compound  space group  functional  calculated bandgap [eV]
NiTeO<sub>4</sub>  P2<sub>1</sub>/c  DFT-r2SCAN  0.99
Fe<sub>4</sub>BN<sub>4</sub>  I-4  DFT-r2SCAN  0.00
RbBaGaBi<sub>2</sub>  C2/m  DFT-r2SCAN  0.64
KAgV<sub>2</sub>O<sub>6</sub>  C2/c  DFT-HSE06  3.47